Calculated properties

211 MAX phase V2AlC, Cl at the C position (Cl_C), 1 in 8 by r²SCAN+D3(BJ) → substitution energy E_sub 3.54 eV
La4InTe3 [No. 139] by HISS → electronic DOS in a window of about ±0.4 eV centered on the Fermi energy 0.312 states/eV per atom
Pt4Cu5 [No. 139], (100) slab, 7.9 Å film by r2SCAN → workfunction 4.86 eV
CoRh2S4 [No. 227] by r2SCAN → electronic DOS in a window of about ±0.4 eV centered on the Fermi energy 0.602 states/eV per atom
Ag2SnSe2Te [Cmc21] by HSE06 → calculated bandgap energy 0.81 eV
NbTeBr3 [No. 13], neutral Nb vacancy (VNb), 40-atom cell by PBEsol+DMFT → largest persistent d-electron local moment in the paramagnet 0.404 Bohr magnetons, largest instantaneous d-shell magnetic moment 1.650 Bohr magnetons
Ti3Cu4Al2 [No. 164] by PBEsol+DMFT → largest persistent d-electron local moment in the paramagnet 0.474 Bohr magnetons, largest instantaneous d-shell magnetic moment 1.704 Bohr magnetons, quasiparticle mass enhancement factor m*/mb 1.423
Y$_{2}$BiO$_{2}$ [I4/mmm], Al replacing Bi, 1-in-5 replacement by r2SCAN → electronic DOS in a window of about ±0.4 eV centered on the Fermi energy 0.232 states/eV per atom
AgAlTe2 [No. 122], Bi at the Te position (BiTe), 1 in 16 by optB86b-vdW → total magnetic moment per cell 0.995 Bohr magnetons, highest spin magnetic moment among all atomic sites 0.332 Bohr magnetons
InGa2BP4 [No. 38] by HSE06 → ΘD (elastic) 450.7 K
WMo3N2 [No. 115], neutral Mo on the W site (MoW), 24-atom cell, from the pure elements by r²SCAN+SOC (remark: doubtful: it includes the strain energy of another functional's geometry) → energy of formation -0.44 eV
SrZnSbF [No. 129], neutral Zn interstitial (Zn_i), 32-atom cell, from the pure elements by rMS-RPBEl (remark: doubtful: it includes the strain energy of another functional's geometry) → energy of formation 2.25 eV
CdHg2Zn2Se5 [No. 119] by HSE06 → unit-cell parameter a 4.213 Å, c 30.10 Å, ρ 6.459 g/cm3, mean nearest-neighbour distance 2.572 Å, minimum interatomic distance 2.494 Å
Ge4Si9C [No. 8] by PET-OMat-S (machine-learned potential) → ΔEf 0.11 eV atom⁻¹
tetragonal SrNbO3, (100) slab, 11.3 Å film by HSE06 (remark: doubtful: it includes the strain energy of another functional's geometry) → surface energy σ 1.35 J/m²
Mg5Zr4 [I4/mmm] by SG4 → electronic DOS in a window of about ±0.4 eV centered on the Fermi energy 0.822 states/eV per atom
Sb2OS2 [No. 36], (100) slab, 3.9 Å film by HISS+SOC (remark: doubtful: the cells may differ in a second way, such as a distortion that only some of them made, so their differences needn't come from the stated change) → ionisation energy 6.28 eV
CsHg2InSe4 [No. 23], (010) slab, 12.6 Å film by SOGGA → calculated Eg (direct) 1.787 eV
BaMg4Ge2Si [P4/mmm], neutral Si vacancy, 32-atom cell by AM05 → electronic DOS in a window of about ±0.4 eV centered on the Fermi energy 0.262 states/eV per atom
Ti3TaGe2Si6 [No. 21], neutral Ge vacancy (VGe), 24-atom cell by vdW-DF-cx → electronic DOS in a window of about ±0.4 eV centered on the Fermi energy 0.441 states/eV per atom
CrMn2Al [P4/mmm], (110) surface, 4.0 Å film by PBEsol (remark: doubtful) → mean nearest-neighbour distance 2.385 Å, slab thickness d between the centres of the outermost atoms 2.861 Å, minimum interatomic distance 2.332 Å
CdHg3SeTe3 [R3m], Sb substituting for Se, 1 in 4 by HSE06 (remark: doubtful: it includes the strain energy of another functional's geometry) → substitution energy E_sub 1.46 eV
Nb6PtGa [I4/mmm], (100) surface, 9.5 Å film by PBEsol (remark: doubtful) → electronic DOS in a window of about ±0.2 eV centered on the Fermi energy 1.107 states/eV per atom
YNiCuZn [No. 160] by LDA → electronic DOS in a window of about ±0.4 eV centered on the Fermi energy 0.575 states/eV per atom
Ba2HgO2Br2 [No. 12], S at the Br position (SBr), 1 in 8 by r²SCAN+rVV10 → substitution energy E_sub 2.80 eV
LiSb3O4Cl2 [No. 38], (110) slab, 5.6 Å film by PBEsol (remark: doubtful: the cell's symmetry or starting geometry may have kept it from a lower structure) → electron affinity (EA) 3.07 eV
Au2AgAlTe4 [I-42m], neutral Ag vacancy, 32-atom cell by r2SCAN → electronic DOS in a window of about ±0.4 eV centered on the Fermi energy 0.577 states/eV per atom
Ba2CdTeO6 [Fm-3m] by r²SCAN+D3(BJ)-ATM → ΔEf -2.22 eV atom⁻¹
GeSi6C [No. 160], (11-20) slab, 9.2 Å film by MS-PBEl (remark: doubtful: it includes the strain energy of another functional's geometry) → surface energy σ 1.30 J/m²
Cs3Na3As2 [No. 166], Si at the As position (SiAs), 1 in 8 by r2SCAN → unit-cell parameter a 6.747 Å, c 25.09 Å, lattice volume change on a per-atom basis 0.970 %
TiPt2Al4 [No. 166] by PET-OMat-S (machine-learned potential) → incompressibility 140 GPa
TiCoGe2 [No. 129], (100) slab, 3.7 Å film by optPBE-vdW (remark: doubtful: it includes the strain energy of another functional's geometry) → surface energy σ 1.30 J/m²